Computed values

crystal & system & theory & remark & result \\
\hline
clean TiN(100) & reaction [C7H6O]* + Mo(CO)6 → [C7H6O]Mo(CO)5* + CO at a full inhibitor layer of benzaldehyde (bound by benzaldehyde → benzaldehyde*; 2.2 per nm²), less one molecule per cell,, 1.78 nm² surface unit cell, gas-phase pressure of 10 Pa & transition-state theory on rev-vdW-DF2//r2SCAN+rVV10 & not checked against measurements; its electronic state is in doubt; with estimated vibrations & log10(r_net / s⁻¹) per site at 150 °C, competing reactions neglected 0.9; log10(r_net / s⁻¹) per site at 250 °C, competing reactions neglected 0.4; log10(r_net / s⁻¹) per site at 350 °C, competing reactions neglected 0.1 \\
amorphous HfO2 surface bearing 6.7 OH groups per nm² & reaction [C4H9S]* + InMe3 → Me* + [C4H9S]InMe2 (InMe3 = trimethylindium) at a full inhibitor layer of butanethiol (bound by BuSH + OH* → C4H9S* + H2O; 3.3 per nm²), 1.19 nm² surface unit cell, gas-phase pressure of 10 Pa & transition-state theory on HSE06-D3(BJ)//r2SCAN+rVV10 & not checked against measurements; from a constrained structure, not a true saddle; one patch of a glass that a learned potential made; the products lie above the transition state; the separated products may be too high; with estimated vibrations & log10(r_net / s⁻¹) per site at 150 °C, competing reactions neglected -3.0; log10(r_net / s⁻¹) per site at 250 °C, competing reactions neglected -1.5; log10(r_net / s⁻¹) per site at 350 °C, competing reactions neglected -1.2 \\
methylated amorphous SiO2 (a model of SiOCH), with 2.8 Si-CH3 and 1.4 OH per nm², carrying the product of O-H* + CoCp2 → O-Co(C5H5)* + CpH & reaction Co(C5H5)* + H2 → CoH(C5H5)* + H* (with that H on an atom that held the fragment), 1.45 nm² surface unit cell, gas-phase pressure of 10 Pa & transition-state theory on r2SCAN+rVV10 & not checked against measurements; a spin crossing wasn't calculated; one patch of a glass that a learned potential made; the precursor's own reaction is doubtful; the product can fall back, so it assumes a further step that takes 1 s; the slab may have a lower form; with estimated vibrations & log10(r_net / s⁻¹) per site at 150 °C, competing reactions neglected -15.6; log10(r_net / s⁻¹) per site at 250 °C, competing reactions neglected -14.9; log10(r_net / s⁻¹) per site at 350 °C, competing reactions neglected -14.4; log10(r_net / s⁻¹) per site at 450 °C, competing reactions neglected -14.0 \\
hydroxylated monoclinic ZrO2(-111), with 4.5 bridging OH per nm², carrying the product of O-H* + MoOCl4 → O-MoOCl3* + HCl & reaction MoOCl3* + H2 → MoHCl3(OH)*, 1.33 nm² cell, gas at 10 Pa & transition-state theory on ωB97M-V//r2SCAN+rVV10 & not checked against measurements; the product can fall back, so it assumes a further step that takes 1 s; with estimated vibrations & log10(r_net / s⁻¹) per site at 150 °C, competing reactions neglected -21.1; log10(r_net / s⁻¹) per site at 250 °C, competing reactions neglected -16.6; log10(r_net / s⁻¹) per site at 350 °C, competing reactions neglected -14.9; log10(r_net / s⁻¹) per site at 450 °C, competing reactions neglected -14.5 \\
amorphous WO3 with an OH density of 4.1 nm⁻², as a model of native W oxide & reaction O-H* + MoO2Cl2 → O-MoO2Cl* + HCl at a full inhibitor layer of trimethoxy(propyl)silane (bound by Si(nPr)(OMe)3 + H* → SiC5H13O2* + CH4O; 2.0 per nm²), less one molecule per cell,, 1.46 nm² surface unit cell, gas-phase pressure of 10 Pa & transition-state theory on rev-vdW-DF2//r2SCAN+rVV10 & not checked against measurements; from a constrained structure, not a true saddle; one patch of a glass that a learned potential made; the separated products may be too high; with estimated vibrations & log10(r_net / s⁻¹) per site at 250 °C, competing reactions neglected 2.0; log10(r_net / s⁻¹) per site at 400 °C, competing reactions neglected 1.4; log10(r_net / s⁻¹) per site at 550 °C, competing reactions neglected 1.1 \\
bare cubic TaN(100), distorted & reaction [C2H5O]* + HfCl4 → Cl* + [C2H5O]HfCl3 at a full inhibitor layer of ethanol (bound by EtOH → C2H5O* + ½ H2; 7.8 per nm²), less one molecule per cell,, 1.54 nm² cell, gas at 10 Pa & transition-state theory on r2SCAN+rVV10 & not checked against measurements; a higher saddle may lie on the way; an unconfirmed saddle; in the adsorbed product the ligand only bridges to the surface; its electronic state is in doubt; the ideal slab's distortion is peculiar to this cell; with estimated vibrations & log10(r_net / s⁻¹) per site at 150 °C, competing reactions neglected -27.2; log10(r_net / s⁻¹) per site at 250 °C, competing reactions neglected -22.2; log10(r_net / s⁻¹) per site at 350 °C, competing reactions neglected -18.8 \\
silicon (100) surface, 2×1 dimer reconstruction, with one chlorine atom on each dimer atom & reaction Cl* + MoOCl4 → MoOCl5* (bound by one of its O in the place of that Cl), 1.18 nm² surface unit cell, gas-phase pressure of 10 Pa & transition-state theory on optB88-vdW//r2SCAN+rVV10 & r2SCAN+rVV10 missed its lab check on sticking probabilities; the product can fall back, so it assumes a further step that takes 1 s; with estimated vibrations & log10(r_net / s⁻¹) per site at 150 °C, competing reactions neglected -10.6; log10(r_net / s⁻¹) per site at 250 °C, competing reactions neglected -11.0; log10(r_net / s⁻¹) per site at 350 °C, competing reactions neglected -11.2; log10(r_net / s⁻¹) per site at 450 °C, competing reactions neglected -11.4 \\
(110) face of tungsten with a half monolayer of atomic oxygen adsorbed in threefold hollow positions (2×1 periodicity) & reaction MoO2Cl2 → MoOCl2* + O*, 1.13 nm² surface unit cell, gas-phase pressure of 10 Pa & transition-state theory on r2SCAN+rVV10 & this method missed its lab check on sticking probabilities; a bond of the adsorbed molecule is much longer than in the gas; a higher saddle may lie on the way; a structure isn't fully relaxed; the path was followed in a higher electronic state; the product can fall back, so it assumes a further step that takes 1 s; with estimated vibrations & log10(r_net / s⁻¹) per site at 150 °C, competing reactions neglected 2.8; log10(r_net / s⁻¹) per site at 250 °C, competing reactions neglected 2.3; log10(r_net / s⁻¹) per site at 350 °C, competing reactions neglected 2.1; log10(r_net / s⁻¹) per site at 450 °C, competing reactions neglected 1.9 \\
hydroxylated (0001) surface of wurtzite ZnO with 5.6 bridging OH groups per nm² & reaction O-H* + Ru(dmbd)(CO)3 → O-Ru(CO)3(dmbd·H)* (Ru(dmbd)(CO)3 = tricarbonyl(2,3-dimethylbutadiene)ruthenium), 1.08 nm² surface unit cell, gas-phase pressure of 10 Pa & transition-state theory on optB88-vdW//r2SCAN+rVV10 & r2SCAN+rVV10 missed its lab check on sticking probabilities; a lower path may exist; a lower, reacted state exists; the polar slab has an unscreened field; the product can fall back, so it assumes a further step that takes 1 s; with estimated vibrations & log10(r_net / s⁻¹) per site at 150 °C, competing reactions neglected -11.3; log10(r_net / s⁻¹) per site at 250 °C, competing reactions neglected -9.6; log10(r_net / s⁻¹) per site at 350 °C, competing reactions neglected -9.2; log10(r_net / s⁻¹) per site at 450 °C, competing reactions neglected -10.2 \\
bare Co(0001) & reaction [C4H9S]* + CoCp2 → C5H5* + [C4H9S]Co(C5H5) (CoCp2 = bis(cyclopentadienyl)cobalt) at a full inhibitor layer of butanethiol (bound by BuSH → C4H9S* + ½ H2; 6.1 per nm²), less one molecule per cell,, 1.47 nm² cell, gas at 10 Pa & transition-state theory on optB88-vdW//r2SCAN+rVV10 & not checked against measurements; a structure isn't fully relaxed; an inhibitor lifts off the surface, over an unknown barrier; from a constrained structure, not a true saddle; its electronic state is in doubt; the final products' energy is unknown; with estimated vibrations & log10(r_net / s⁻¹) per site at 150 °C, competing reactions neglected -24.6; log10(r_net / s⁻¹) per site at 250 °C, competing reactions neglected -20.1; log10(r_net / s⁻¹) per site at 350 °C, competing reactions neglected -17.1 \\
bare Mo(110) & reaction [C5H13O2Si]* + Mo(CO)6 → [C5H13O2Si]Mo(CO)5* + CO at a full inhibitor layer of trimethoxy(propyl)silane (bound by Si(nPr)(OMe)3 → SiC5H13O2* + CH2O* + ½ H2; 2.0 per nm²), 1.54 nm² cell, gas at 10 Pa & transition-state theory on optB88-vdW//r2SCAN+rVV10 & not checked against measurements; from a constrained structure, not a true saddle; the top may be a constrained point on the way into the layer; with estimated vibrations & log10(r_net / s⁻¹) per site at 150 °C, competing reactions neglected -6.0; log10(r_net / s⁻¹) per site at 250 °C, competing reactions neglected -5.9; log10(r_net / s⁻¹) per site at 350 °C, competing reactions neglected -5.2 \\
OH-covered wurtzite CoO(0001) (5.7 bridging OH/nm²) as a model for the native oxide on Co & reaction C6H11O* + H* → C6H12O at a full inhibitor layer of 3-hexyne (bound by hexyne + H* → C6H11*; 2.8 per nm²), A = 1.40 nm² per cell & transition-state theory on optB88-vdW//r2SCAN+rVV10 & r2SCAN+rVV10 missed its lab check on layers' densities and losses; the saddle may be that of another motion; this method nearly closes the oxide's gap & log10(r_net / s⁻¹) per site at 150 °C, competing reactions neglected -6.9; log10(r_net / s⁻¹) per site at 250 °C, competing reactions neglected -1.9; log10(r_net / s⁻¹) per site at 350 °C, competing reactions neglected 1.1; log10(r_net / s⁻¹) per site at 450 °C, competing reactions neglected 3.0 \\